{"formula": "CuMnCr₂O₆", "sg": "R3", "xc": "r²SCAN+U", "volume [Å3/atom]": 9.7}
{"formula": "LaRh₂SbAs", "sg": "P4/nmm", "xc": "DFT (r2SCAN)", "Sb quadrupolar coupling constant C_Q (absolute value) [MHz]": 15.4, "position of the highest-frequency peak in the antimony NQR spectrum [MHz]": 4.61, "V_zz(As) [×10²¹ V/m²]": -7.27, "As-site field-gradient asymmetry parameter": 0.00, "As quadrupolar coupling constant C_Q (absolute value) [MHz]": 54.6, "position of the highest-frequency peak in the arsenic NQR spectrum [MHz]": 27.3}